At the transition-state theory on rev-vdW-DF2//r2SCAN+rVV10 (no better than guessing on published processes) level, the initial uptake of bis(cyclopentadienyl)ruthenium with no inhibitor on bare Ru(0001) versus α-cristobalite SiO2(101) with 4.9 Si-H per nm² (p_precursor = 10 Pa) (remark: this method missed its lab check on sticking probabilities; first steps on ideal surfaces, not a film's selectivity; this approach missed its lab check on selectivity; uptake on Ru(0001) may be too high) shows a log10 of the uptake rate on Ru(0001) over that on H-terminated cristobalite (150 °C) of 27.7, a log10 of the uptake rate on Ru(0001) over that on H-terminated cristobalite (250 °C) of 22.3 and a log10 of the uptake rate on Ru(0001) over that on H-terminated cristobalite (350 °C) of 18.9.